DFT results

Formula & Space group & Case & Functional & Remark & Result \\
\hline
AlMe2Cl adsorbed on α-cristobalite SiO2(101) with 4.9 single silanols per nm² & - & adsorbed as the whole molecule, 0.61 per square nanometre & RPA+rSE@PBEsol//r2SCAN+rVV10 & not checked against measurements; counts from the monomer, though the vapour can be largely dimers & Ead (negative values indicate attraction to the surface) -1.35 eV \\
reaction Ru(C6H6)(tmm)* + O* → Ru(CH2C(CH)CH2)(C6H6)* + OH* on Ru(0001) & - & tmm: trimethylenemethane & r2SCAN+rVV10//rev-vdW-DF2 & this method puts whole depositions too far uphill & ΔE of reaction with adsorbates at infinite separation -1.93 eV \\
amorphous In-Ga-Zn oxide (In:Ga:Zn = 1:3:6) & - & In atom (neighbours O at 2.09, 2.12, 2.16, 2.24 and 2.27 Å; nearest metal Ga at 2.87 Å; 3.78 Å from the defect) at an O vacancy (charge +1; the missing O was bonded to 2 Ga and 1 Zn; nearest metals Ga at 1.7 Å, Ga at 1.7 Å, Zn at 2.0 Å, Zn at 3.1 Å and Zn at 3.5 Å) & HSE06 on r2SCAN geometries & a learned potential made the glass; this form is never the stable one in HSE06 & atomic s spin population ρs in the PAW sphere 0.004 electrons; p spin population ρp inside the atom's PAW sphere 0.002 electrons; d contribution to the atomic spin moment inside the PAW sphere 0.000 electrons \\
bare W(110) & - & C atom (bonded to H and 2 C, and to 2 W of the surface; one of 2 alike) of intact adsorbed pyrrole, coverage 0.88 per nm² & RPBE ΔSCF on r2SCAN+rVV10 geometries & not checked against measurements & core-level C 1s binding-energy shift (relative to C bonded to H and 2 C in gaseous pyrrole, after adding the adsorbate-free surface's work function) -0.76 eV \\
gas-phase dissociation AlCpH2 → AlH2 + Cp & - & - & PBE0-D3(BJ)//ωB97X-D3(BJ) & not checked against measurements & ΔE_diss(0 K) 3.34 eV \\
clean molybdenum (110) surface & - & reaction MoO2Cl2 → MoOCl2* + O* at a full inhibitor layer of acetylacetone (enol) (bound by Hacac → C5H7O2* + ½ H2; 3.3 per nm²), supercell area of 1.54 nm² & optB88-vdW//r2SCAN+rVV10 & not checked against measurements; the inhibitors move aside, over an unknown barrier & reaction energy to the adsorbed products, relative to the separated reactants -1.67 eV \\
low-density non-crystalline InGaZnO4 (mass density 5.53 g/cm³) & - & H atom (neighbours In at 1.91 Å (which has 5 O), In at 2.02 Å (5 O), Zn at 2.18 Å (4 O); nearest O at 2.42 and 2.54 Å) at interstitial H (charge -1; as H on metal; nearest metals In at 1.9 Å, In at 2.0 Å, Zn at 2.2 Å, Ga at 3.2 Å and Zn at 3.3 Å) & HSE06 on r2SCAN geometries & such values missed their lab check, which had only other elements; a learned potential made the glass; usually not the lowest form at this charge; the sign means little, as η is near 1 & ²H quadrupole coupling constant C_Q 0.033 MHz; electric field gradient asymmetry parameter 0.90 \\
CH3 at an sulfur site in freestanding monolayer 2H-MoS2 & - & - & dielectric-dependent range-separated hybrid r2SCAN & the same atoms are lower as another defect; such values missed their lab check & (+/0) charge transition level above the VBM 1.43 eV; (+/0) charge transition level below the CBM 1.33 eV; vacuum-aligned ε(+1/0) -5.23 eV; (0/-) charge transition level above the VBM 2.37 eV; (0/-) charge transition level below the CBM 0.39 eV; vacuum-aligned ε(0/-1) -4.29 eV \\
beta-Ga2O3 & C2/m & Ti migration by the vacancy mechanism, path: the lowest for long-range travel along one line, on Ga's site, paired with a vacancy of Ga, charge -2 & HSE06 & not checked against measurements & lowest eigenvalue of the saddle-point elastic dipole tensor relative to the orientation-averaged ground state (positive for lattice expansion) -3.9 eV; intermediate principal value of the saddle-point elastic dipole tensor relative to the orientation-averaged ground state (positive = expansive) 10.8 eV; highest principal value of the activation elastic dipole tensor (saddle point minus orientation-averaged ground state, positive for expansion) 12.1 eV \\
clean Ru(0001) vs. amorphous SiO2 with 4.1 OH/nm² & - & initial uptake of (1-ethyl-1,4-cyclohexadiene)(ethylbenzene)ruthenium after the inhibitor butanal (100 Pa; a full layer wherever it stays), under 10 Pa of precursor & transition-state theory on optB88-vdW//r2SCAN+rVV10 (no better than guessing on published processes) & r2SCAN+rVV10 missed its lab check on sticking probabilities; first steps on ideal surfaces, not a film's selectivity; one patch of a glass that a learned potential made; the reference surface relaxed to a lower form; the slab has a lower form; this approach missed its lab check on selectivity; uptake on Ru(0001) is rough; uptake on SiO2 is rough & log10 of the uptake rate ratio of Ru(0001) to SiO2 at 150 °C -17.1 \\
the reaction MoH(Cp)* → MoH* + (Cp)* on Mo/N-terminated β-Mo2N(001) & - & - & optB88-vdW//rev-vdW-DF2 & the same calculation in rev-vdW-DF2 missed its lab check; only an estimate, as no saddle converged & activation barrier relative to the adsorbed reactant 1.49 eV \\
Al2O3(0001) (α phase, bare surface) & - & band of the antisymmetric C-H stretch of CH3 bonded to N (one mode per cell) at the reacting site after the step SiMe3(NMe2) → SiMe3* + NMe2*, simulation cell of 1.4 nm² & PBEsol & not checked against measurements; the product may have lower forms; rough, from few k-points & infrared band strength per cell, summed over the two in-plane axes 29 km/mol \\
bare C54-TiSi2(001) & - & C atom (bonded to H and 2 C) of intact adsorbed hexafluoroacetylacetone (enol), coverage 0.64 per nm² & r2SCAN ΔSCF on r2SCAN+rVV10 geometries & its lab check passed, but had no case like this; the thin slab distorts; the surface is metastable, as it has a lower form & C 1s XPS peak position on a Fermi-referenced binding-energy scale calibrated with one measured line 284.67 eV \\
Be-doped rock-salt MgO (2 Be replacing Mg in 16 formula units) & - & one quasi-random supercell, film orientation: (111), biaxial strain: -1%, space group: P1, pseudocubic axes: a ≤ b ≤ c & LDA & not checked against measurements & a-axis length 4.113 Å; lattice parameter b 4.113 Å; c-axis lattice constant 4.116 Å; Vf.u. 17.41 Å^3; maximum deviation from 90° of the angles between lattice vectors 0.5 ° \\
amorphous oxide with a metal composition of In:Ga:Zn = 1:3:2 & - & In atom (bonded to 6 O at 2.04 to 2.27 Å), pristine structure from quench run 5 & r2SCAN with semicore states & such values missed their lab check, which had only other elements; a learned potential made the glass & nuclear quadrupole interaction constant C_Q(¹¹⁵In) -133 MHz \\
the reaction H2O* + O* → 2 OH* on Rh(211) & - & - & harmonic transition-state theory on rev-vdW-DF2 & this method missed its lab check on barriers; the barrier may be too low, as DFT didn't follow the whole path; a lower minimum lies just before the saddle & log10 of the forward rate constant in site⁻¹ s⁻¹ at 200 °C and unit coverages 11.5; log10 of the forward rate constant in site⁻¹ s⁻¹ at 300 °C and unit coverages 11.4; log10 of the forward rate constant in site⁻¹ s⁻¹ at 400 °C and unit coverages 11.3 \\
bare Cu(111) & - & surface Cu atom (bonded to 9 Cu, and to O of the adsorbate; level with the adsorbate-free surface's top heavy atom) beside reacted MoOCl4 (split into Cl3MoO (on Cu) and Cl (on Cu)), coverage 1.14 per nm² & RPBE ΔSCF on r2SCAN+rVV10 geometries & its lab check passed, but had no case like this; other products may be lower & Cu 2p3/2 XPS peak position on a Fermi-referenced binding-energy scale calibrated with one measured line 932.66 eV; ΔEB(Cu 2p3/2) relative to the substrate line -0.15 eV \\
polar orthorhombic (Pca21) HfO2 & - & (011) film at -2% biaxial strain, uniform polarization reversal with the polar and spacer layers swapping roles & r2SCAN+rVV10 & not checked against measurements & ΔEsw (switching barrier) 75.8 meV per formula unit; c-axis spontaneous polarization, half the polarization change on switching 58.1 μC/cm²; spontaneous polarization in the film thickness direction 41.8 μC/cm² \\
reactant complex of the gas-phase abstraction Ru(C2H5)Cp(CO)2 + CH3 → Ru(CH3CH)Cp(CO)2 + CH4 & - & doublet state & PW6B95-D3(BJ)//ωB97X-D3(BJ) & not checked against measurements & ΔH(298 K) relative to separated reactants -2.6 kJ mol⁻¹ \\
amorphous oxide with a metal composition of In:Ga:Zn = 3:1:2 & - & Zn atom (neighbours O at 1.95, 1.98, 1.99 and 2.48 Å; H at 1.77 Å; nearest metal Zn at 2.89 Å; 1.77 Å from the defect) at interstitial H (charge -1; as H on metal; nearest metals Zn at 1.8 Å, In at 1.9 Å, Zn at 2.5 Å, In at 2.7 Å and Ga at 3.3 Å) & r2SCAN & such values missed their lab check; a learned potential made the glass; usually not the lowest form at this charge; includes a lasting rearrangement of the glass & ⁶⁷Zn quadrupole coupling C_Q (eQV_zz/h) 17.2 MHz; electric field gradient asymmetry parameter 0.75 \\
one copper atom on free-standing monolayer 1H-MoS2 with one molybdenum vacancy & - & - & r2SCAN+rVV10 & not checked against measurements; the saddle is unconfirmed; leaving the opening costs more & through-plane migration barrier across the sheet from the landing site 0.04 eV; penetration barrier through the sheet from the most stable site 0.18 eV \\
(0001) surface of β-Si3N4 bearing 6.0 NH2 and 6.0 NH per square nanometer & - & band of the symmetric N-H stretch of hydrogen-bonded NH2 bonded to Si (one mode per cell) at the reacting site after the step N-H* + HfCp(NMe2)3 → N-Hf(C5H5)(NMe2)2* + HNMe2, simulation cell of 1.5 nm² & r2SCAN+rVV10 & such values missed their lab check in r2SCAN+rVV10; the product may have lower forms & harmonic vibrational frequency 3438 cm^-1; ω_harm (D in place of H) 2487 cm^-1 \\
Nb & No. 229 & fully relaxed (123)[11-1] shear deformation & r2SCAN & the structure may change to another form before the highest stress & minimum Nb–Nb distance at maximum stress among atoms that are neighbors in the unstrained crystal 2.73 Å; max. Nb-Nb interatomic distance at max. stress (zero-strain neighbor list) 3.58 Å \\
polar orthorhombic HfO2 (space group Pca2_1) with 3.12% of the cations replaced by Sc and 1.56% of the anions replaced by F & - & zero pressure, one Hf31ScO63F SQS & PBEsol & not checked against measurements & mean electronic dielectric constant 5.10 \\
gaseous SiH2(NMe2) & - & name: (dimethylamido)dihydridosilicon & ωB97X-D3(BJ) & - & zero-point energy 2.683 eV \\
the gas-phase dissociation MoOBr2 → MoBr2 + O & - & - & PBE0-D3(BJ)//ωB97X-D3(BJ) & not checked against measurements & ΔE_diss(0 K) 6.42 eV \\
N on O's site in amorphous In-Ga-Zn oxide (In:Ga:Zn = 1:1:2) & - & at an O site originally bonded to Ga at 1.88 Å, Zn at 2.02 Å, Zn at 2.07 Å, Zn at 2.08 Å, Fermi level at the conduction band minimum, against ½N2 and ½O2 & HISS & a learned potential made the glass; not checked against measurements, and a related check on crystals missed; a single hole may be bound too weakly; one site in one model; may include the glass's own relaxation & energy required to form the defect in charge state 0 4.79 eV \\
gaseous SnCl(NH2) & - & name: amidochlorotin & ωB97X-D3(BJ) & - & distance between Sn and Cl 2.373 Å; distance between Sn and N 1.998 Å; θ(Cl–Sn–N) 93 ° \\
SiC & No. 216 & B substituting for C at the (110) antiphase boundary, after shear displacement parallel to the boundary plane, starting from the ideal structure, defect charge q = -1 & r2SCAN & not checked against measurements; the reference site may not be converged & segregation energy at the site closest to the fault plane (negative = bound) -1.122 eV \\
(31-42) twinning boundary in Zr (hcp) & - & - & r2SCAN + Landauer transport & this method missed its lab check; may depend on the cell's size & specific resistance 3.02 fΩ m²; average probability of electron reflection 59.8 %; Landauer conductance per unit area 0.1979 ×10¹⁵ S/m² \\
the gas-phase dissociation TaH2Cl2 → TaHCl2 + H & - & - & PBE0-D3(BJ)//ωB97X-D3(BJ) & not checked against measurements & ΔE_diss(0 K) 2.87 eV \\
m-phase ZrO2(010) film between TiN(001) contacts with 5.5 added oxygen atoms per square nanometer & - & O atom (bonded to 1 Ti at 1.85 Å and 2 Zr at 2.11 to 2.29 Å; 1.1 Å from the defect's centre; 2.0 Å into the monoclinic ZrO2(010) from the electrode's outer plane) at an O vacancy (2.0 Å into the monoclinic ZrO2(010) from the electrode's outer plane) in a stack & r2SCAN & one small model of the interface; includes a wider rearrangement of the stack; atoms move off their sites; the defect has rebonded away from its first site & O Bader charge (ground state) -1.23 e; number of screening electrons drawn onto the core-hole atom in states within roughly 1 eV of the Fermi energy 0.00 \\